| Compound | Symmetry | System | Method | Hole mass (harmonic mean over directions) [m_e] | Energy relative to the unstrained cell [meV/atom] | Uniaxial stress, positive in tension [GPa] |
|---|---|---|---|---|---|---|
| LiNbCl<sub>6</sub> | R-3, rhombohedral | -2.4% strain applied along the [0001] axis | GGA-PBEsol | 0.906 | 1.847 | -0.886 |